With r2SCAN+rVV10, we obtain for AgBiRuO4 in P1, No. 1 a maximum on-site magnetic moment of 1.16 μ_B, a magnetisation μ_0M of 0.00 T and an abs((N_↑ − N_↓)/(N_↑ + N_↓)) at E_F of 0.00 %.
With DFT-r2SCAN, we obtain for TiC6 in P6/mmm, No. 191 a maximum on-site magnetic moment of 1.01 μ_B, a magnetisation μ_0M of 0.00 T, an abs((N_↑ − N_↓)/(N_↑ + N_↓)) at E_F of 0.00 % and a FM stabilisation energy against the most favourable competing order of -36 meV per magnetic atom.